Calculated properties

When SnPdLaGe (space group Cmcm, No. 63) is calculated with DFT (r2SCAN), the interband imaginary permittivity ε″ at 3 eV is 13 and the interband imaginary permittivity ε″ at 5 eV is 8.6.

We ran DFT (r2SCAN) on CaMg4Cu2 (space group P42/mnm) and found that its interband imaginary permittivity ε″ at 0.5 eV is 107, its interband imaginary permittivity ε″ at 0.75 eV is 74, its interband imaginary permittivity ε″ at 1 eV is 48, its interband imaginary permittivity ε″ at 1.25 eV is 27, its interband imaginary permittivity ε″ at 1.5 eV is 24 and its interband imaginary permittivity ε″ at 2 eV is 12.

We ran DFT (r2SCAN) on AlZn$_{2}$CaSi (space group Imm2, No. 44) and found that its interband imaginary permittivity ε″ at 3 eV is 20 and its interband imaginary permittivity ε″ at 5 eV is 6.7.

We ran DFT (r2SCAN) on Ga$_{3}$Au$_{2}$Ba (space group P6/mmm, No. 191) and found that its interband imaginary permittivity ε″ at 3 eV is 10 and its interband imaginary permittivity ε″ at 5 eV is 4.8.